crystal, space group, case, functional, "phonon-limited resistivity at 77 K from the Ziman formula (r2SCAN, including any spin-orbit correction) [μΩ·cm]"
orthorhombic Ti₂BaGe₂Te₃, "Cmcm, orthorhombic", spin-orbit: if heavy, "the Boltzmann equation for a metal (r2SCAN, scaled by Ziman's formula, with PBEsol's spin-orbit correction)", 4.04